Calculated properties

When TaGeSb [P4/nmm] is calculated with r²SCAN+rVV10, the K0 is 142 GPa.

We ran DFT (r2SCAN) on NdLuSc2O6 [Pmn21] and found that its K0 is 178 GPa.

When Mg6GeO8 [Fm-3m] is calculated with hybrid DFT (HSE06), the V/N is 9.8 Å³ per atom.

We ran DFT (r2SCAN) on KNaSb2O6 [No. 148] and found that its V/N is 14.2 Å³ per atom.

We ran DFT (r2SCAN) on CeHf7O16 [No. 1] and found that its formation enthalpy is -3.76 eV per atom.

When Fe2VAl [No. 119] is calculated with DFT (r2SCAN), the V/N is 12.9 Å³ per atom.

When CuSiBO4 [No. 82] is calculated with r²SCAN+U, the formation enthalpy is -2.35 eV per atom.

When BaIr2B2 [No. 139] is calculated with DFT (r2SCAN), the K0 is 110 GPa.

We ran hybrid DFT (HSE06) on delafossite YCuO2 [R-3m] (temperature: 300) and found that its lattice thermal conductivity along the most conductive direction at 300 K from the Boltzmann transport equation with HSE06 is 36.98 W/mK, its isotopically pure mean κL at 300 K (HSE06, BTE) is 28.04 W/mK, its relative contribution of four-phonon processes to the scattering of heat-carrying modes at 300 K, from the Boltzmann transport equation with HSE06 is 9.3 %, its κ-weighted median phonon MFP (HSE06, BTE, 300 K) is 198.8 nm, its BTE-calculated a-axis lattice thermal conductivity κL at T = 300 K at the HSE06 level is 22.82 W/mK and its lattice thermal conductivity along the b axis at 300 K from the Boltzmann transport equation with HSE06 is 22.82 W/mK.

We ran DFT (r2SCAN) on the Co8Sn (1 1 0) surface [No. 139] and found that its surface energy σ is 1.71 J m-2.

We ran DFT (r2SCAN) on HfTi5O6 [No. 189] and found that its bulk resistivity at room temperature is 30.9 uOhm cm.

When MgRhAl4 [No. 51] is calculated with DFT (r2SCAN), the formation enthalpy is -0.46 eV per atom.